Calculated properties

Te<sub>3</sub>Y<sub>4</sub> (R-3m); PBEsol; bulk modulus B 60 GPa
Al<sub>6</sub>CoPd<sub>4</sub>Ru (I4/mmm); HSE06; bulk modulus B 177 GPa
ordered Cd<sub>0.5</sub>Zn<sub>0.5</sub>SnO<sub>3</sub> (R3), at the lattice parameters of CoZnSn<sub>2</sub>O<sub>6</sub>; HISS; computed minimum direct energy gap 4.715 eV
Hg<sub>4</sub>PbSe<sub>5</sub> (Imm2), at the lattice parameters of PbHg<sub>4</sub>S<sub>5</sub>; r²SCAN+rVV10 (remark: doubtful: a control may not isolate what it is meant to, or may not be quite as described); computed minimum direct energy gap 0.977 eV
AgSr<sub>2</sub>Te<sub>4</sub>Y (P2/m); HSE06; computed minimum direct energy gap 1.614 eV; hole effective mass (harmonic mean over directions) 0.425 m0
ordered Sr<sub>0.5</sub>Ca<sub>0.5</sub>I<sub>0.25</sub>Br<sub>1.75</sub> (Cm); M05; computed E<sub>gap</sub> 6.37 eV
ordered ZrS<sub>1.75</sub>Te<sub>0.25</sub> (R3m); PET-OMat-S (machine-learned potential) (remark: without LO-TO splitting); highest phonon wavenumber at q = 0 (without LO–TO splitting) 315 cm^-1
rocksalt SeSr, -3.6% (001) biaxial strain; r²SCAN+D3(BJ); elastic strain energy 37.20 meV per atom; mean in-plane stress (negative in compression) -5.652 GPa